Task: estimate the MEAM (force field) result for the (100) surface of FeCo3 in I4/mmm (5.2 Å film).
Answer: surface energy σ 2.31 J m-2

Q: What does DFT-PBEsol give for the (010) surface of AgCoF4 in Cmmm (14.5 Å film) (remark: not the ground state)?
A: The surface energy σ is 0.17 J m-2.